Calculated properties

We ran DFT (LDA) on Hf4Fe3Ir (P4/mmm) and found that its uniaxial magnetocrystalline anisotropy constant K_u (positive for easy axis) is 0.011 MJ/m³, its element-resolved orbital moment for the most magnetic element is 0.012 μ_B, its Hill-averaged Poisson ratio is 0.365, its longitudinal sound velocity v_l (polycrystalline) is 4.386 km s⁻¹, its isotropic aggregate V_S is 2.020 km s⁻¹ and its Debye temperature Θ_D from the average sound velocity is 274.6 K. When Mn2Co4SiGe (P4/mmm) (superlattice with a 1 + 1 repeat) is calculated with DFT (LDA), the uniaxial magnetocrystalline anisotropy constant K_u (positive for easy axis) is 0.050 MJ/m³, the element-resolved orbital moment for the most magnetic element is 0.017 μ_B, the Hill-averaged Poisson ratio is 0.308, the longitudinal sound velocity v_l (polycrystalline) is 6.839 km s⁻¹, the isotropic aggregate V_S is 3.603 km s⁻¹ and the Debye temperature Θ_D from the average sound velocity is 544.4 K.